First-principles data

According to PET-MAD-S 1.6 (machine-learned potential), scandium tantalum carbide (ScTaC2) in #166 has a K_0 of 219 GPa.